Simulation summary

| Crystal | Symmetry | Case | Theory | Remark | Result |
|---|---|---|---|---|---|
| Si–N bond cleavage by HF together with H₃O⁺ in the silicon nitride cluster model Si(NHSiH₃)₂(NH₂)-NH₂ in aqueous solution | - | 3 further explicit waters, etchant at 1 mol/L, its parts already together, associative path | ωB97M-V/SMD//B3LYP-D4 | this method missed its lab check | reactant complex (RC) electronic energy relative to infinitely separated reactants -101.4 kJ mol⁻¹; TS1 electronic energy relative to infinitely separated reactants (Si-F bond forming, 2 H transfers) -86.7 kJ mol⁻¹; first-intermediate (adduct) electronic energy relative to the free reactants -144.0 kJ mol⁻¹; electronic energy of the transition state involving 2 hydrogen transfers (TS2) referenced to the infinitely separated reactants -138.6 kJ mol⁻¹; electronic energy of the adduct intermediate IM2 with respect to the separated reactants -192.1 kJ mol⁻¹; ΔE_elec of the product complex vs. separated reactants -237.0 kJ mol⁻¹ |
| Mo–Xe pair (neutral atoms, isolated) | - | lowest electronic state found, spin-unrestricted | scalar-relativistic r2SCAN | - | net number of unpaired electrons at 0.35 Å 0.00; net number of unpaired electrons at 0.4 Å 2; net number of unpaired electrons at 0.45 Å 4; net number of unpaired electrons at 0.5 Å 4; net number of unpaired electrons at 0.6 Å 2; net number of unpaired electrons at 0.7 Å 2 |
| H/Si(100)-(2×1) at one H per dimer atom | - | reaction HfCp2Cl2 → Hf(C5H5)2Cl* + Cl* (opening one of the surface's Si-Si bonds; HfCp2Cl2 = dichlorobis(cyclopentadienyl)hafnium), 1.18 nm² cell, gas at 10 Pa | transition-state theory on HSE06-D3(BJ)//r2SCAN+rVV10 | r2SCAN+rVV10 missed its lab check on sticking probabilities; a lower path may exist; the product can fall back, so it assumes a further step that takes 1 s; the saddle may be that of another motion; with estimated vibrations | log10 of the site-normalised net rate (s⁻¹) at 150 °C, parallel reactions not considered -19.1; log10 of the site-normalised net rate (s⁻¹) at 250 °C, parallel reactions not considered -15.8; log10 of the site-normalised net rate (s⁻¹) at 350 °C, parallel reactions not considered -14.0; log10 of the site-normalised net rate (s⁻¹) at 450 °C, parallel reactions not considered -13.9 |
| N in the Σ = 5 (210) symmetric tilt boundary of fcc Ir, tilt axis [001] | - | interstitial, 3.03 solute atoms per nm² | r2SCAN + Landauer transport | this method missed its lab check on pure metals' clean boundaries; the solute changed the boundary's structure | ΔRA relative to the clean boundary 0.179 fΩ m²; ASR (area-specific resistance) 0.636 fΩ m²; ⟨R⟩, average electron reflection probability 56.6 %; conductance per area from the Landauer formula 0.8893 ×10¹⁵ S/m² |
| monoclinic zirconia | - | Re-for-Zr substitution (ReZr), net spin 2 μB at charge -1 and 1 μB at charge -2, in a metastable form at charge -1 | DFT-r2SCAN | one charge is never the lowest (negative U); the spin is unsure | generalised configuration coordinate offset ΔQ between the -1 and -2 charge states 3.36 amu^½ Å; maximum displacement of any atom between the q = -1 and q = -2 geometries 0.35 Å |
| amorphous Al₂O₃ with a surface OH density of 7.2 nm⁻² | - | P atom (bonded to 3 H, and to Al of the surface) of intact adsorbed PH3, coverage 0.90 per nm² | r2SCAN ΔSCF on r2SCAN+rVV10 geometries | not checked against measurements; one small patch, and a learned potential made the glass; the surface is metastable, as it has a lower form | P 2p3/2 binding energy shift relative to P bonded to 3 H in gas-phase PH₃ 0.09 eV; initial-state contribution to the P 2p3/2 core-level shift relative to P bonded to 3 H in gas-phase PH₃ 1.26 eV; P 2p3/2 core-level shift minus its initial-state part, relative to P bonded to 3 H in gas-phase PH₃ -1.17 eV |
| appearance of Cl⁺ from gaseous TeOCl under electron impact (co-products: TeO + 2 e⁻) | - | - | PBE0-D3(BJ)//ωB97X-D3(BJ) | not checked against measurements | thermodynamic energy threshold E_thr at 0 K 15.58 eV |
| orthorhombic Cu₃Al intermetallic | Pmmn | Cu self-interstitial (Cuᵢ), with the a axis shorter than b | DFT-r2SCAN | not checked against measurements | saddle-point volume minus initial-state volume for a jump along c 0.3 Å³; effective attempt frequency from the Vineyard formula, c direction 1.9 THz; magnitude of the imaginary frequency at the saddle point along c 0.9 THz |
| C54 TiSi₂ 107° (3 1 7̄)/(1̄ 5̄ 7) asymmetric GB | - | with a the shortest axis and c the longest | DFT-r2SCAN | - | largest interstitial site radius, center to nearest nucleus 2.22 Å |
| CH₃CH(CH₃)CH₃ on the Al-terminated (110) surface of Al₃Ta | - | - | rev-vdW-DF2 | this method missed its lab check on binding energies | G_ads (harmonic), 10 Pa, 200 °C 0.74 eV; G_ads (harmonic), 10 Pa, 300 °C 0.95 eV; G_ads (harmonic), 10 Pa, 400 °C 1.17 eV |
| 6.25 cat.% Si-doped tetragonal HfO₂ (P42/nmc), dopants filling adjacent cation planes in turn normal to the polar-phase b axis | - | stress-free, Hf30Si2O64 cell | r2SCAN+rVV10 | - | average Bader charge of Si 3.31 e; average Bader charge of Hf 2.74 e; average Bader charge of O -1.39 e |
| vacancy-compensated Mg-doped wurtzite GaN (Mg on 6.25% of cation sites, vacancies on 2.08% of N sites) | - | stress-free, one quasi-random Ga45Mg3N47 cell, uniform polarization reversal through the layered hexagonal structure | DFT-r2SCAN | not checked against measurements | polarization switching barrier 427.5 meV per formula unit; total energy change on polarization reversal with the dopant configuration frozen -1.9 meV per formula unit |
| OH-terminated amorphous HfO₂ (6.7 OH nm⁻²) | - | reaction MoO2Cl2 → MoO2Cl* + Cl*, 1.19 nm² cell | optB88-vdW//r2SCAN+rVV10 | not checked against measurements; one patch of a glass that a learned potential made; other bonds change too | energy of the adsorbed products relative to the separated reactants -1.64 eV |
| gas-phase reaction Zn(C2H5)I → ZnHI + C2H4 | - | - | RPBE//PBE0-D3(BJ) | not checked against measurements | ΔH_r(T = 298 K) 91.1 kJ mol⁻¹ |
| InGaZnO₄ in a low-density amorphous state at 5.53 g/cm³ | - | Ga atom (bonded to 4 O; 3.41 Å from the defect) at interstitial H (charge +1; as a hydroxyl; nearest metals Zn at 2.5 Å, Ga at 2.7 Å, In at 2.8 Å, Zn at 2.9 Å and Zn at 3.0 Å) | DFT-r2SCAN | such values missed their lab check; a learned potential made the glass | ⁷¹Ga NMR quadrupolar coupling parameter C_Q -27.9 MHz; quadrupole asymmetry parameter η 0.31 |
| amorphous SiN:H containing 20 at.% hydrogen (modeled as Si₄₄N₆₂H₂₆) | - | reaction Si-H + CH3OH → Si-OCH3 + H2 of one molecule with one Si-H bond, at one 1.48 Å bond picked as typical, with the attacked Si bonded to 1 H and 3 N, and the leaving H to 1 Si, at the transition state | r2SCAN+rVV10 | the glass is a bond-switching model | magnitude of the imaginary frequency with all other glass atoms fixed 776 cm^-1; d(Si–H) between the attacked and leaving atoms 1.70 Å; Si–O distance (attacked atom to the molecule's O) 1.97 Å; O(molecule)–H(transferred) distance 1.36 Å; H(leaving)–H(transferred) distance 0.89 Å |
| gas-phase reaction SbBr3 + HF → SbFBr2 + HBr | - | - | PBE0-D3(BJ) | not checked against measurements; the barrier from the reactants' complex may be much higher | ΔH^‡ at 298 K for one step, referenced to isolated reactants 55.4 kJ mol⁻¹; activation entropy at 298 K and 1 bar for a single step, relative to separated reactants -133 J/(mol K) |
| amorphous oxide with a metal composition of In:Ga:Zn = 3:1:1 | - | In atom (neighbours O at 2.07, 2.07, 2.16, 2.19 and 2.37 Å; nearest metal In at 3.31 Å; 2.62 Å from the defect) at an O vacancy (charge +1; the missing O was bonded to 4 In; nearest metals In at 2.1 Å, In at 2.2 Å, In at 2.6 Å, In at 2.6 Å and In at 3.7 Å) | HSE06 on r2SCAN geometries | not checked against measurements; a learned potential made the glass; it may ionize in a larger cell; this method's Ga and In couplings were 30 to 70% too small in two measured radicals; the isotropic part lacks core polarization; this form is never the stable one in HSE06 | isotropic hyperfine interaction with the indium-115 nucleus 146 MHz; ¹¹⁵In HFCC (smallest-magnitude principal component) 143 MHz; ¹¹⁵In A-tensor principal value (middle by absolute value) 144 MHz; largest-magnitude principal value of the ¹¹⁵In hyperfine tensor 151 MHz |
| OH-terminated amorphous TiO₂ (4.1 OH nm⁻²) | - | reaction [C5H6N]* + Ru(tmm)(CO)3 → [C5H6N]Ru(tmm)(CO)2* + CO (Ru(tmm)(CO)3 = tricarbonyl(trimethylenemethane)ruthenium) at a full inhibitor layer of pyridine (bound by pyridine + H* → C5H6N*; 1.4 per nm²), less one molecule per cell,, 1.46 nm² cell | r2SCAN+rVV10 | not checked against measurements; an unconfirmed saddle; one patch of a glass that a learned potential made | ΔE_TS (vs. separated reactants) 1.43 eV; E_a from the adsorbed state 2.12 eV |
| gas-phase reaction Rh(iPr-amd)(CO)2 → Rh(CO)2 + iPr-amd | - | iPr-amd: N,N'-diisopropylacetamidinato | a collision-limit estimate on r2SCAN-D4//PBE0-D3(BJ) | not checked against measurements | upper-limit estimate of log10(k_∞ / s⁻¹) at T = 200 °C -21.3; upper-limit estimate of log10(k_∞ / s⁻¹) at T = 300 °C -13.8; upper-limit estimate of log10(k_∞ / s⁻¹) at T = 400 °C -8.6 |
| gas-phase reaction Mo(N(CH3)2)4 → Mo(CH3NCH2)(N(CH3)2)2 + HN(CH3)2 | - | - | transition-state theory on PBE0-D3(BJ) with Lindemann falloff | the same calculation in ωB97M-V missed its lab check on main-group rates; the products need a change of spin | log10 k (s⁻¹) at 300 °C in 100 Pa N₂ -2.1 |
| Si dangling bond (backed by three C) with P in place of the Si near the interface of SiO2 on the polar faces of 4H-SiC (model 3) | - | 0.7 Å into the 4H-SiC from interface 1, the Si face, (0001), of 4H-SiC against SiO2 | TASK | one site in one model; one charge is only metastable; the same calculation in HSE06 missed its lab check | thermodynamic transition level ε(+2/+1) relative to the 4H-SiC valence band maximum -0.38 eV |
| F⁻ formation from gaseous ZnF(OH) by electron-induced ion-pair dissociation, leaving Zn(OH)⁺ | - | - | CCSD(T)//ωB97X-D3(BJ) | not checked against measurements | thermodynamic energy threshold E_thr at 0 K 10.63 eV |
| clean Rh(111) | - | C atom (in C4H9S; bonded to 2 H, C and S) of reacted BuSH (split into C4H9S (on Rh) and H (on Rh)), coverage 1.01 per nm² | RPBE ΔSCF on r2SCAN+rVV10 geometries | its lab check passed, but had no case like this; other products may be lower | C 1s core-level binding energy relative to E_F (calibrated against one experimental peak) 284.81 eV |